## gas-phase reaction MoF4 → MoF3 + F
a collision-limit estimate on CCSD(T)//PBE0-D3(BJ) with Lindemann falloff results
remark: not checked against measurements
log₁₀ kub (s⁻¹), upper bound at T = 300 °C and p(N2) = 100 Pa: -22.4

## gas-phase reaction Co2(CO)8 → Co2(CO)7 + CO
a collision-limit estimate on PBE0-D3(BJ) with Lindemann falloff results
remark: not checked against measurements; a ground state's spin is unsure; the products need a change of spin
log₁₀ kub (s⁻¹), upper bound at T = 300 °C and p(N2) = 100 Pa: 6.8

## gas-phase reaction Si(CH3)3(OC(CH3)(CHC(CH3)(O))) → Si(CH3)3(OC(CH3)(CHCO)) + CH3
a collision-limit estimate on r2SCAN-D4//PBE0-D3(BJ) with Lindemann falloff results
remark: not checked against measurements
log₁₀ kub (s⁻¹), upper bound at T = 300 °C and p(N2) = 100 Pa: -10.4

## gas-phase reaction Al(Me-amd)Cl2 → Al(CH3)Cl2 + CH3NCNCH3, Me-amd: N,N'-dimethylacetamidinate
transition-state theory on ωB97M(2)//PBE0-D3(BJ) with Lindemann falloff results
remark: the same calculation in ωB97M-V missed its lab check on main-group rates; the saddle lies below the separated products; a bond opens before this saddle, over an unknown barrier
log₁₀ kub (s⁻¹), upper bound at T = 300 °C and p(N2) = 100 Pa: -10.1

## gas-phase reaction RuOF → RuO + F
a collision-limit estimate on ωB97M-V//PBE0-D3(BJ) with Lindemann falloff results
remark: not checked against measurements; a ground state's spin is unsure; spin-orbit coupling is treated only roughly; the products need a change of spin
log₁₀ kub (s⁻¹), upper bound at T = 300 °C and p(N2) = 100 Pa: -32.6

## the gas-phase reaction Ti(C6H6)2 → Ti(C6H6) + C6H6
a collision-limit estimate on PBE0-D3(BJ) with Lindemann falloff results
remark: not checked against measurements; a ground state's spin is unsure; the products need a change of spin
log₁₀ kub (s⁻¹), upper bound at T = 300 °C and p(N2) = 100 Pa: -7.3

## gas-phase reaction Al(N(CH3)2)3 → Al(CH3NCH2)(N(CH3)2)2 + H
a collision-limit estimate on ωB97M(2)//PBE0-D3(BJ) with Lindemann falloff results
remark: not checked against measurements
log₁₀ kub (s⁻¹), upper bound at T = 300 °C and p(N2) = 100 Pa: -16.5

## gas-phase reaction Ru(tmm)(CO)3 → Ru(tmm)(CO)2 + CO, tmm: trimethylenemethane
a collision-limit estimate on CCSD(T)//PBE0-D3(BJ) with Lindemann falloff results
remark: not checked against measurements
log₁₀ kub (s⁻¹), upper bound at T = 300 °C and p(N2) = 100 Pa: 2.0

## gas-phase reaction CH3CH2C(O)CHCHCCH → CH2C(O)CHCHCCH + CH3
a collision-limit estimate on CCSD(T)//PBE0-D3(BJ) with Lindemann falloff results
remark: not checked against measurements
log₁₀ kub (s⁻¹), upper bound at T = 300 °C and p(N2) = 100 Pa: -12.9

## the gas-phase reaction Rh(hfac)(CO)2 → Rh(CO)2 + hfac, hfac: hexafluoroacetylacetonate
a collision-limit estimate on r2SCAN-D4//PBE0-D3(BJ) with Lindemann falloff results
remark: not checked against measurements
log₁₀ kub (s⁻¹), upper bound at T = 300 °C and p(N2) = 100 Pa: -17.8

## the gas-phase reaction CH3NHCN → CH3NCN + H
a collision-limit estimate on CCSD(T)//PBE0-D3(BJ) with Lindemann falloff results
remark: not checked against measurements
log₁₀ kub (s⁻¹), upper bound at T = 300 °C and p(N2) = 100 Pa: -18.4

## gas-phase reaction Mo(C6H6)(CO)3 → Mo(CO)3 + C6H6
a collision-limit estimate on CCSD(T)//PBE0-D3(BJ) with Lindemann falloff results
remark: not checked against measurements
log₁₀ kub (s⁻¹), upper bound at T = 300 °C and p(N2) = 100 Pa: -6.6

## gas-phase reaction WOBr3 → WOBr2 + Br
a collision-limit estimate on ωB97M-V//PBE0-D3(BJ) with Lindemann falloff results
remark: not checked against measurements; a ground state's spin is unsure
log₁₀ kub (s⁻¹), upper bound at T = 300 °C and p(N2) = 100 Pa: -10.6

## gas-phase reaction Sc(MeCp)3 → Sc(MeCp)2 + MeCp
a collision-limit estimate on PBE0-D3(BJ) with Lindemann falloff results
remark: not checked against measurements
log₁₀ kub (s⁻¹), upper bound at T = 300 °C and p(N2) = 100 Pa: -4.7

## gas-phase reaction SiCl(CH3)3 → SiCl(CH3)2 + CH3
a collision-limit estimate on CCSD(T)//PBE0-D3(BJ) with Lindemann falloff results
remark: not checked against measurements
log₁₀ kub (s⁻¹), upper bound at T = 300 °C and p(N2) = 100 Pa: -16.2

## gas-phase reaction cyclo[CH(CH2CH3)CH2CH2CH2CH2CH2] → cyclo[CH(CH2)CH2CH2CH2CH2CH2] + CH3
a collision-limit estimate on CCSD(T)//PBE0-D3(BJ) with Lindemann falloff results
remark: not checked against measurements
log₁₀ kub (s⁻¹), upper bound at T = 300 °C and p(N2) = 100 Pa: -14.5